Simulation summary

According to r²SCAN, V10Os (space group C2/m) has a ⟨d⟩ from the Os site to its 8 NNs of 2.581 Å.